First-principles data

crystal  system  functional  remark  result
dehydrated a-SiO2 (strained, exposed Si sites, 1.4 free OH nm⁻²)  S atom (bonded to H and C, and to Si of the surface) of intact adsorbed EtSH, coverage 0.69 × 10¹⁴ cm⁻²  HSE06 ΔSCF on r2SCAN+rVV10 geometries  its lab check passed, but had no case like this; one small patch, and a learned potential made the glass; the surface is metastable, as it has a lower form; at best metastable, as a reacted form is lower  S 2p3/2 binding energy (referenced to the vacuum level of the adsorbate-free surface, calibrated to one measured line) 170.97 eV
clean Ru(0001)  S atom (in CH3S; bonded to C, and to 3 Ru of the surface) of reacted MeSH (split into CH3S (on Ru) and H (on Ru)), coverage 0.99 × 10¹⁴ cm⁻²  PBEsol ΔSCF on r2SCAN+rVV10 geometries  its lab check passed, but had no case like this; other products may be lower  sulfur 2p3/2 electron binding energy below the Fermi level after calibration against a single experimental peak 163.00 eV
hydroxylated (0001) surface of α-Al2O3 with a bridging OH density of 15.3 nm⁻²  S atom (bonded to O of the surface; accepting 2 H bonds from O) of adsorbed atomic S, coverage 0.73 × 10¹⁴ cm⁻²  HSE06 ΔSCF on r2SCAN+rVV10 geometries  its lab check passed, but had no case like this; less sure, as electrons probably drifted into a level that the hole pulls down  S 2p3/2 binding energy (referenced to the vacuum level of the adsorbate-free surface, calibrated to one measured line) 166.34 eV
clean Rh(111)  S atom (bonded to H and C, and to 2 Rh of the surface) of intact adsorbed EtSH, coverage 1.01 × 10¹⁴ cm⁻²  RPBE ΔSCF on r2SCAN+rVV10 geometries  its lab check passed, but had no case like this; at best metastable, as a reacted form is lower  sulfur 2p3/2 electron binding energy below the Fermi level after calibration against a single experimental peak 164.03 eV
clean monoclinic HfO2(001) surface  S atom (in C2H5S; bonded to C, and to 2 Hf of the surface) of reacted EtSH (split into C2H5S (on Hf) and H (on O)), coverage 0.95 × 10¹⁴ cm⁻²  PBEsol ΔSCF on r2SCAN+rVV10 geometries  its lab check passed, but had no case like this; the surface is metastable, as it has a lower form; other products may be lower  S 2p3/2 binding energy (referenced to the vacuum level of the adsorbate-free surface, calibrated to one measured line) 167.44 eV
O-covered Ir(111) (0.25 ML, fcc sites, 2×2)  S atom (bonded to H and C, and to Ir of the surface) of intact adsorbed MeSH, coverage 0.98 × 10¹⁴ cm⁻²  RPBE ΔSCF on r2SCAN+rVV10 geometries  its lab check passed, but had no case like this  sulfur 2p3/2 electron binding energy below the Fermi level after calibration against a single experimental peak 163.65 eV
RuAl(110) (clean surface)  S atom (in FS; bonded to F, and to 2 Ru of the surface) of reacted SF4 (split into FS (on Ru), F (on Al) and 2 × F (on Al and Ru)), coverage 1.00 × 10¹⁴ cm⁻²  PBEsol ΔSCF on r2SCAN+rVV10 geometries  its lab check passed, but had no case like this; other products may be lower  sulfur 2p3/2 electron binding energy below the Fermi level after calibration against a single experimental peak 163.10 eV
a-HfO2 on monolayer MoS2  mean line of the regular S atoms inside the monolayer MoS2 in a stack  HSE06 ΔSCF on HSE06+D3(BJ) geometries  one small model of the interface  core-level S 2p3/2 binding energy (from the valence band maximum of monolayer MoS2, calibrated to one measured line) 160.77 eV
clean NiSi(010) surface (indexed in Pnma with b as the shortest axis)  S atom (bonded to C, and to Si and Ni of the surface) of intact adsorbed COS, coverage 0.89 × 10¹⁴ cm⁻²  PBEsol ΔSCF on r2SCAN+rVV10 geometries  its lab check passed, but had no case like this; the thin slab distorts; the surface is metastable, as it has a lower form  sulfur 2p3/2 electron binding energy below the Fermi level after calibration against a single experimental peak 162.42 eV
Si(100)-(2×1) with the dangling bond of every dimer atom saturated by one Cl  S atom (in O2S; bonded to 2 O, and to Si of the surface) of reacted SO2 (inserted into a surface Si-Si bond), coverage 0.85 × 10¹⁴ cm⁻²  PBEsol ΔSCF on r2SCAN+rVV10 geometries  its lab check passed, but had no case like this; other products may be lower; less sure, as electrons probably drifted into a level that the hole pulls down  S 2p3/2 binding energy (referenced to the vacuum level of the adsorbate-free surface, calibrated to one measured line) 170.72 eV
pristine surface of amorphous InGaZnO4  S atom (in C2H5S; bonded to C, and to 2 Zn of the surface) of reacted EtSH (split into C2H5S (on Zn) and H (on O)), coverage 0.86 × 10¹⁴ cm⁻²  HSE06 ΔSCF on r2SCAN+rVV10 geometries  its lab check passed, but had no case like this; one small patch, and a learned potential made the glass; other products may be lower  S 2p3/2 binding energy (referenced to the vacuum level of the adsorbate-free surface, calibrated to one measured line) 168.20 eV
clean Cu(111)  S atom (bonded to 2 O, and to Cu of the surface) of intact adsorbed SO2, coverage 1.14 × 10¹⁴ cm⁻²  RPBE ΔSCF on r2SCAN+rVV10 geometries  -  sulfur 2p3/2 electron binding energy below the Fermi level after calibration against a single experimental peak 164.00 eV
SH/H-terminated Ge(100)-(2×1) (one of each per dimer, all SH on the same side of the dimer row)  surface S atom (bonded to Ge, and to Si of the adsorbate; accepting an H bond from S; 0.1 Å below the adsorbate-free surface's top heavy atom) beside the adsorbed product of the step S-H* + SiMe3(NMe2) → S-SiMe3* + HNMe2, coverage 0.78 × 10¹⁴ cm⁻²  PBEsol ΔSCF on r2SCAN+rVV10 geometries  its lab check passed, but had no case like this; the product may have lower forms  S 2p3/2 binding energy (referenced to the vacuum level of the adsorbate-free surface, calibrated to one measured line) 166.59 eV
gaseous dimethyl disulfide (Me2S2)  S atom (bonded to C and S; one of 2 alike), isolated molecule  PBEsol ΔSCF on r2SCAN+rVV10 geometries  -  S 2p3/2 CEBE (vs. vacuum, calibrated to one measured line) 169.29 eV; S 2p3/2 CLS relative to S coordinated to 2 H in an isolated H2S molecule -0.91 eV
Mo(110) with one threefold-site O atom per two top-layer Mo atoms (2×1 periodicity)  S atom (in C4H9S; bonded to C, and to 3 Mo of the surface) of reacted BuSH (split into C4H9S (on Mo) and H (on Mo)), coverage 0.89 × 10¹⁴ cm⁻²  RPBE ΔSCF on r2SCAN+rVV10 geometries  its lab check passed, but had no case like this; other products may be lower  sulfur 2p3/2 electron binding energy below the Fermi level after calibration against a single experimental peak 162.34 eV
clean W(110)  S atom (bonded to H and C, and to 2 W of the surface) of intact adsorbed EtSH, coverage 0.88 × 10¹⁴ cm⁻²  r2SCAN ΔSCF on r2SCAN+rVV10 geometries  its lab check passed, but had no case like this; at best metastable, as a reacted form is lower  sulfur 2p3/2 electron binding energy below the Fermi level after calibration against a single experimental peak 164.11 eV
bare TiN(100)  S atom (bonded to H and C, and to Ti of the surface) of intact adsorbed HexSH, coverage 0.86 per nm²  RPBE ΔSCF on r2SCAN+rVV10 geometries  its lab check passed, but had no case like this  sulfur 2p3/2 electron binding energy below the Fermi level after calibration against a single experimental peak 164.27 eV
clean Si-Co-Si trilayer-terminated CoSi2(111)  S atom (bonded to 3 Si of the surface) of adsorbed atomic S, coverage 0.91 × 10¹⁴ cm⁻²  RPBE ΔSCF on r2SCAN+rVV10 geometries  its lab check passed, but had no case like this; a bond of the surface opens  sulfur 2p3/2 electron binding energy below the Fermi level after calibration against a single experimental peak 161.69 eV
zinc-blende ZnS(110), with one H2S for each top Zn, a third of them split into SH and H  surface S atom (bonded to 4 Zn; 3.8 Å below the surface's top heavy atom)  HSE06 ΔSCF on r2SCAN+rVV10 geometries  its lab check passed, but had no case like this; the surface is metastable, as it has a lower form  S 2p3/2 CEBE (vs. vacuum, calibrated to one measured line) 166.48 eV; S 2p3/2 BE shift from the substrate signal 0.12 eV
hydroxylated monoclinic ZrO2 (-111) facet with 4.5 μ-OH groups per nm²  S atom (in CH3O3S; bonded to 3 O and C) of the adsorbed product of the step OH* + MeSO3H → O3SMe* + H2O, coverage 0.75 × 10¹⁴ cm⁻²  PBEsol ΔSCF on r2SCAN+rVV10 geometries  its lab check passed, but had no case like this; the product may have lower forms  S 2p3/2 binding energy (referenced to the vacuum level of the adsorbate-free surface, calibrated to one measured line) 173.20 eV
gaseous butanethiol (BuSH)  S atom (bonded to H and C), isolated gas-phase molecule  HSE06 ΔSCF on r2SCAN+rVV10 geometries  -  S 2p3/2 CEBE (vs. vacuum, calibrated to one measured line) 169.07 eV; S 2p3/2 CLS relative to S coordinated to 2 H in an isolated H2S molecule -1.13 eV
NiAl(110) (clean surface)  S atom (bonded to H and C, and to Ni of the surface) of intact adsorbed MeSH, coverage 1.08 × 10¹⁴ cm⁻²  RPBE ΔSCF on r2SCAN+rVV10 geometries  its lab check passed, but had no case like this  sulfur 2p3/2 electron binding energy below the Fermi level after calibration against a single experimental peak 163.76 eV